When MoF6 on aminated monoclinic HfO2(001) bearing 3.8 nm⁻² bridging NH2 and 3.8 nm⁻² bridging OH (coverage 0.95 per nm², reacted: split into MoF5 (on O) and F (on Hf), 1 Mo-F bond opened) is calculated with r2SCAN+rVV10 (remark: not checked against measurements; the surface is metastable, as it has a lower form; other products may be lower), the reactive adsorption energy from the gas (negative if exothermic) is -2.68 eV.